First-principles data

Crystal & Symmetry & Theory & G-modulus [GPa] & Tensile modulus [GPa] & Poisson's ratio & Crystal density [g cm⁻³] & Hydrostatic bulk modulus [GPa] & Universal anisotropy index A^U & observed \\
\hline
Ga$_5$AgS$_8$ & No. 111 & r²SCAN & 23.2 & 59.2 & 0.28 & 3.88 & 43.3 & 1.2 & - \\
Al$_3$Ni$_2$La$_5$ & No. 63 & r²SCAN & 20.8 & 55.2 & 0.32 & 5.78 & 52.3 & 1.6 & - \\
Nb$_5$As$_3$ & No. 62 & r²SCAN & 90.6 & 234 & 0.29 & 8.38 & 187 & 0.16 & density = 8.46 g/cm³ (Hf5As3 type, X-ray density, X-ray diffraction) \\
Y$_4$SbAsS$_2$ & No. 10 & r²SCAN & 52.7 & 130 & 0.23 & 5.29 & 81.8 & 0.75 & - \\
PdBa$_4$Si$_3$ & No. 25 & r²SCAN & 14.1 & 36.7 & 0.30 & 4.81 & 29.6 & 0.57 & - \\
AuLa$_2$Ca & No. 63 & r²SCAN & 13.2 & 34.7 & 0.31 & 6.51 & 29.9 & 1.9 & - \\
Cu$_6$OF$_{11}$ & No. 1 & r²SCAN & 35.2 & 94.1 & 0.34 & 5.02 & 91.6 & 2.0 & - \\
Sn$_2$Fe$_2$Y$_2$C & No. 12 & r²SCAN & 44.1 & 114 & 0.29 & 6.67 & 90.0 & 1.4 & - \\
Ag$_2$Ca$_5$Sb & No. 140 & r²SCAN & 17.8 & 45.5 & 0.28 & 3.75 & 34.0 & 0.71 & - \\
In$_5$MgSc$_2$ & No. 55 & r²SCAN & 40.8 & 101 & 0.24 & 6.45 & 66.2 & 0.03 & - \\
MnAlGe & Pnma & r²SCAN & 70.6 & 159 & 0.13 & 5.91 & 70.7 & 0.35 & MnAlGe (tetragonal, P4/nmm): density = 5.65 g/cm³ \\
NaHgPO4 & Cmcm & r²SCAN & 36.0 & 93.4 & 0.30 & 5.95 & 67.0 & 1.6 & - \\